| formula | system | method | remark | ν̃_harm of the band's lowest-wavenumber component [1/cm] | upper end of the band's harmonic frequency range [1/cm] |
|---|---|---|---|---|---|
| clean Si(111)-2×2 with adatoms | band of the antisymmetric Si-H stretch of SiH3 bonded to Si (4 modes per cell) at the reacting site after the step Si2H6(g) → SiH3* + SiH3* (at an adatom and the nearest rest atom (bare Si and bare Si)), 1.5 nm² cell | r2SCAN+rVV10 | the product may have lower forms | 2202 | 2216 |
| α-quartz SiO2(10-10) with 7.6 vicinal silanols per nm² | band of the torsion of OH bonded to Si (mixed with the motion of the slab's own bonds; skeletal bend at Si bonded to four O; 5 modes per cell), 1.3 nm² cell | r2SCAN+rVV10 | such values missed their lab check in r2SCAN+rVV10; less sure, as it couples to atoms that were held | 784 | 790 |
| NH$_2$/NH-terminated β-Si$_3$N$_4$(0001) (6.0 NH$_2$ nm⁻², 6.0 NH nm⁻²) | band of the umbrella of CH3 bonded to N (6 modes per cell) at the reacting site after the step N-H* + Hf(NMe2)4 → N-Hf(NMe2)3* + HNMe2, 1.5 nm² cell | r2SCAN+rVV10 | such values missed their lab check in r2SCAN+rVV10; the product may have lower forms | 1413 | 1446 |